Calculated properties

r2SCAN+U gives Sr2Cu2FeAlO7 (space group Ima2) a largest magnetic moment from the spin density integrated over an atomic sphere of 3.70 Bohr magnetons, a mean spin-splitting energy over the uppermost 1 eV of the occupied bands of 0.023 eV, an average spin splitting within 1 eV above the conduction band minimum of 0.011 eV and an energy change from the most favourable altermagnetic order to the most favourable competing order of 2.1 meV per magnetic atom.
r2SCAN+U gives Na3NiCo3O8 (space group R-3m) a net magnetic moment μ of 0.00 Bohr magnetons per atom.
r2SCAN shifted to the HSE06 gap predicts that BaPtO3 (space group P63mc) has a refractive index extrapolated to infinite wavelength of 2.17, an electronic part of the relative permittivity (ε_el) of 4.73, a real refractive index (589 nm) of 2.24, a long-wavelength refractive-index anisotropy of 0.272, a double refraction for 589 nm light of 0.300 and an Abbe number of 24.
r2SCAN+U+rVV10 gives monoclinic CuTlCsCl6 (space group C2, no. 5) a magnitude of the Cu spin magnetic moment with spin-orbit coupling of 0.60 Bohr magnetons and a total spin moment (SOC included) of 1.00 μB per formula unit.
r2SCAN+rVV10 gives monoclinic In3CuK2Se6 (space group C2/c, no. 15) an In 5p electron count per atom (filled states) of 1.6, a Se 4p electron count per atom (filled states) of 4.7 and an occupied Se 4p band center relative to the valence band maximum of -2.56 eV.
r²SCAN predicts that orthorhombic RuBa2N3 (space group Cmce, no. 64) has a V/N of 18.9 Å³/atom.
r²SCAN predicts that orthorhombic MoSi (space group Pnma, no. 62) has a CIE L* of 76, a CIELAB a* of 3, a CIELAB b* of 5 and a CIELAB chroma of 6.
r2SCAN+rVV10 gives cubic SmKCs2Cl6 (space group Fm-3m, no. 225) an average Cs Bader charge of 0.90 e, an average K Bader charge of 0.84 e, an average Sm Bader charge of 2.12 e and an average Cl Bader charge of -0.79 e.
r2SCAN+U+rVV10 predicts that trigonal Mn2TlCs3Cl9 (space group P-3m1, no. 164) has a net magnetic moment μ of 0.00 Bohr magnetons per atom.
r²SCAN gives rhombohedral GaMg2BiO6 (space group R3, no. 146) an E above hull of 36 meV/atom, a cohesive energy (E_coh) of 4.59 eV/atom, a ρ of 6.43 g/cm³ and a formation energy per atom including spin-orbit coupling of -1.984 eV/atom.
r²SCAN predicts that orthorhombic Al6Fe6Ca (space group Immm, no. 71) has a Fe 3d electron count per atom (filled states) of 6.8, a centroid of the occupied Fe 3d PDOS (E_F = 0) of -2.28 eV, an Al 3p electron count per atom (filled states) of 2.4 and a centroid of the occupied Al 3p PDOS (E_F = 0) of -3.28 eV.
r2SCAN+rVV10 predicts that triclinic C10H10F2S2 (space group P-1, no. 2) has a hole effective mass along [100] of 4.0 m_e.
r²SCAN predicts that monoclinic RhY4SeS2 (space group P2/m, no. 10) has a R at λ = 450 nm of 36 %, a R at λ = 550 nm of 36 %, a R at λ = 633 nm of 28 % and a R at λ = 650 nm of 26 %.
r2SCAN+rVV10 gives Cu2HgGeTe2Se2 (space group Fmm2) an imaginary part of the dielectric constant due to interband transitions at 3 eV of 7.8 and an imaginary part of the dielectric constant due to interband transitions at 5 eV of 8.6.
r²SCAN predicts that EuZnSn (space group Pnma) has a bandgap calculated with spin–orbit coupling (SOC) of 0.00 eV.
r²SCAN gives Cr5FeIr6 (space group Immm) a N(E_F) with SOC of 0.93 per eV per atom and a cohesive energy including spin-orbit coupling of 5.29 eV/atom.
r²SCAN gives monoclinic TlPO3 (space group P21/c, no. 14) a Tl-site V_zz of -2.77 ×10²¹ V/m², a quadrupole asymmetry parameter for thallium of 0.33, a P-site V_zz of -7.98 ×10²¹ V/m² and a quadrupole asymmetry parameter for phosphorus of 0.58.
r2SCAN+rVV10 predicts that monoclinic Cs4OCl2 (space group C2/m, no. 12) has a mean Cs Bader volume of 36.8 Å³, a mean O Bader volume of 19.4 Å³ and a mean Cl Bader volume of 36.8 Å³.
r2SCAN+SOC gives monoclinic MgBr2·4H2O (space group P21/c, no. 14) a band gap E_g including spin-orbit coupling (r2SCAN) of 5.10 eV.
r²SCAN gives monoclinic TaLi5O5 (space group C2/m, no. 12) a hole eff. mass (26° from ab-plane normal) of 1.4 m_e, a hole effective mass along b of 1.5 m_e and a m_h at 26° to [100] of 12 m_e.
r²SCAN gives trigonal Sr2BaO3 (space group P-3m1, no. 164) a mean Ba Bader volume of 23.7 Å³, a mean Sr Bader volume of 17.4 Å³ and a mean O Bader volume of 17.5 Å³.
HSE predicts that triclinic C20H14Co (space group P-1, no. 2) has a calculated energy gap of 1.83 eV.
r²SCAN predicts that monoclinic ZnPt6Ba2As (space group C2/m, no. 12) has an absorption cross section per unit volume of a small sphere in water from 400 to 700 nm of 15 μm²/μm³ and an absorption cross section per unit volume of a small sphere in water from 700 to 1350 nm of 5.7 μm²/μm³.
r²SCAN predicts that monoclinic SnZnGe2O6 (space group C2/c, no. 15) has a ΔE_f of -1.61 eV/atom.